DFT results

formula; space group; system; theory; remark; result
amorphous Ta2O5 with 4.7 OH/nm²; -; "reaction C3H9OSi* + H* → C3H10OSi at a full inhibitor layer of (dimethylamino)trimethylsilane (bound by SiMe3(NMe2) + H* → SiC3H9* + C2H7N; 3.9 per nm²), 1.27 nm² cell"; transition-state theory on HSE06-D3(BJ)//r2SCAN+rVV10; "r2SCAN+rVV10 missed its lab check on layers' densities and losses; one patch of a glass that a learned potential made; the loss may only thin the layer; the slab has a lower form"; "log10 of the site-normalised net rate (s⁻¹) at 150 °C, parallel reactions not considered -1.2; log10 of the site-normalised net rate (s⁻¹) at 250 °C, parallel reactions not considered 1.5; log10 of the site-normalised net rate (s⁻¹) at 350 °C, parallel reactions not considered 3.3; log10 of the site-normalised net rate (s⁻¹) at 450 °C, parallel reactions not considered 4.6"
Be-doped wurtzite GaN with 18.8% cation substitution and compensating N vacancies on 6.25% of N sites; -; stress-free, one quasi-random Ga39Be9N45 cell, single domain; r2SCAN+rVV10; -; "clamped-ion term e33^(0) -0.68 C/m2; internal-strain term of e33 1.44 C/m2; clamped-ion elastic constant C33 427 GPa"
additional Na atom in F-doped silica glass (SiOF) with 7% F; -; charge +1, mean over cells; r2SCAN meta-GGA; the glass is a bond-switching model; "Bader net charge qB of Na at the initial site of the migration path 0.93 e; total magnetisation at the starting point of the migration path 0 μB; dNN(Na) in the initial state of migration 2.24 Å; lattice strain energy of the amorphous network before the migration jump 0.39 eV"
an extra Y atom in amorphous SiO2; -; Fermi level at mid-gap; DD-PBE0 on r2SCAN geometries; "not checked against measurements; a learned potential made the glass"; most stable charge state 1 e
clean (110) surface of molybdenum; -; "surface Mo atom (bonded to 10 Mo, and to C of the adsorbate; level with the adsorbate-free surface's top heavy atom; one of 4 alike) beside reacted CF2 (split into CF (on Mo) and F (on Mo)), coverage 0.89 per nm²"; r2SCAN+rVV10; other products may be lower; "shortest Mo-Mo bond distance 2.64 Å; Mo-Mo bond length (max) 3.28 Å; interatomic distance of the Mo-C bond (substrate to adsorbate) 2.07 Å"
excess Li atom in non-crystalline MgSiO3; -; charge +1, Fermi level at mid-gap, mean over cells' lowest sites; HSE06 on r2SCAN geometries; "not checked against measurements; a learned potential made the glass; the glass settled further in some cells"; E_sol vs. isolated Li atom -4.23 eV
gas-phase dissociative electron attachment e⁻ + InH2Et → InH2⁻ + C2H5; -; -; PBE0-D3(BJ)//ωB97X-D3(BJ); not checked against measurements; thermochemical reaction threshold ΔE(0 K) 1.06 eV
the gas-phase reaction Zn(NHtBu)2 → Zn(NH2)(NHtBu) + Me2C=CH2; -; -; transition-state theory on PBE0-D3(BJ); not checked against measurements; "lg(k∞/s⁻¹) at T = 200 °C -15.4; lg(k∞/s⁻¹) at T = 300 °C -10.3; lg(k∞/s⁻¹) at T = 400 °C -6.7"
amorphous SiBCN with 8% H (modelled as Si28B24N54C8H10); -; one H2 molecule, at one cell's bottleneck, in a ring of 5 Si, 2 B and 7 N atoms, centred 1.68 Å from the nearest atom of the undisturbed glass, closest contact H to H 1.81 Å; r2SCAN+rVV10; "the glass is a bond-switching model; for the intact gas, which may also react with the glass"; "hop length 6.4 Å; largest shift in position of a glass atom from before to after the hop 0.0 Å; barrier height of that single hop above the higher of its two minima, at coarser numerical settings 0.52 eV; diffusion barrier of that individual hop from its more stable site, with coarser settings 0.53 eV"
gas-phase ligand exchange between Si(CH3)3(N(CH3)2) and SiH2Cl2 to give SiCl(CH3)2(N(CH3)2) and SiH2ClCH3; -; -; r2SCAN-D4//ωB97X-D3(BJ); not checked against measurements; enthalpy of activation at 298 K (singlet pathway, from separated reactants) 179.7 kJ/mol
SiC; F-43m; V on Si's site at the intrinsic stacking fault on (111), charge +1, relative to its site in the bulk on the polar fault's lower-energy side; PBEsol on rescaled r2SCAN geometries (VASP); "not checked against measurements; uncertain by about 0.01 eV from the potential step across the fault"; "site energy at 0.3 Å from the fault center toward the cation face (hexagonal stacking) 0.158 eV; E_site (hexagonal stacking, 2.2 Å from the fault midplane toward the anion face) 0.221 eV; segregation energy in a cubic-stacked layer 2.8 Å from the fault centre towards the cation face 0.056 eV"
the reaction HCl* → Cl* + H* on Co(0001); -; -; RPBE//rev-vdW-DF2; "the path may rise further; only an estimate, as no saddle converged"; apparent activation barrier, referenced to the gas-phase reactant 0.39 eV